r2SCAN meta-GGA predicts that Ba3CaO4 (space group Amm2) has an electric field gradient Vzz at Ca of -2.20 ×10²¹ V/m², an EFG asymmetry parameter η at the Ca site of 0.31, an absolute value of the nuclear quadrupole coupling constant of calcium of 2.17 MHz and a maximum calcium nuclear quadrupole resonance (NQR) frequency of 0.460 MHz.